Simulation summary

formula; symmetry; system; functional; result
Hf2GaC; R3m; -; HSE06; "D(E) averaged from about 0.2 eV below to about 0.2 eV above EF 0.188 states/eV per atom; mean Fermi speed 7.599 10⁵ m/s"
barium cadmium hydride (Ba2CdH6); P-3m1; with the lattice vectors of Ba2MgH6; revTPSS; theoretical Eg 1.86 eV